First-principles data

cadmium zirconate (R3c)
functional: vdW-DF2
CBM effective mass: 0.42 m0

LaY2LuO6 (Pm)
functional: GGA-PBEsol
unit-cell parameter a: 5.808 angstrom
b: 3.662 angstrom
unit-cell parameter c: 6.465 angstrom
density: 7.098 g/cm³
average nearest-neighbor distance ⟨dNN⟩: 2.247 angstrom
β angle of the conventional unit cell: 90.71 °

SnSi2 (P-3m1), same cell size and shape as GeSi2
functional: PET-OMAD-S (machine-learned potential)
elastic stiffness constant C44: 24.24 GPa

Pb2CoV2O8 (P21/m)
functional: PBE+U
total magnetic moment per atom: 0.00 μB per atom

LuAl2GaO6 (R3)
functional: PBE+D3(BJ)
harmonic average of the effective mass of holes over crystal directions: 1.942 m0

SiSn (P63/mmc)
functional: GFN1-xTB (tight binding)
remark: doubtful: it relaxed to a cell whose proportions differ from the given one's by over 8%
average volume per atom: 18.8 Å3/atom

Sc5Al3N8 (C2/m)
functional: GGA-PBEsol
theoretical smallest direct gap: 0.416 eV

Sr2HfZrO6 (P4/mmm)
functional: revTPSS
theoretical bandgap: 3.58 eV

InGaAlAs3 (P3m1)
functional: GGA-PBE
B0: 54 GPa

aurous sulfate, 2D sheet
functional: r2SCAN+SOC
mean 2D Young's modulus: 30.28 N/m

SnPbSe2 (P4/nmm)
functional: PET-OMAD-S (machine-learned potential)
average volume per atom: 27.4 Å3/atom

Hf2ZrGeO8 (P2/m), biaxial ε∥ = -1.5%, (001) plane
functional: MACE-MPA-0 (machine-learned potential)
average volume per atom: 12.0 Å3/atom